Formula & Space group & System & Functional & Result \\
\hline
V3Tc3MnRu & R-3m & - & r²SCAN & volume per atom 13.5 Å^3/atom \\
gamma-FeLiO₂ & I4₁/amd & - & r2SCAN+U & total magnetic moment per atom 0.00 μ_B/atom \\
RuNiCl₆ & R3 & double counting: following, kelvin: 600 & PBEsol+DMFT at 600 K & relative spectral weight of the magnetic ions at the poorer edge of that gap 72 % \\
AlInCuTe₄ & P4/nmm & - & r2SCAN+rVV10 & volume per atom 26.9 Å^3/atom \\
IrReTi₂ & Cmcm & - & r²SCAN & G 133 GPa; E-modulus 339 GPa \\
Pd₄Ba₃K₂O₈ & Pm & - & r²SCAN & ΔEf -1.61 eV/atom \\
Cr5B3 & I4/mcm & (110) surface, no spin & r²SCAN & surface energy γ 3.88 J/m² \\
CuAu2GeP2 & P21/c & - & r2SCAN+rVV10 & total magnetic moment per atom 0.00 μ_B/atom \\